At the r²SCAN level, Pd₂LuGe (space group Pnma, no. 62) shows an absorption cross section per particle volume (C_abs/V) for a small sphere immersed in water, 400 to 700 nm of 16 μm²/μm³ and an absorption cross section per particle volume (C_abs/V) for a small sphere immersed in water, 700 to 1350 nm of 4.9 μm²/μm³.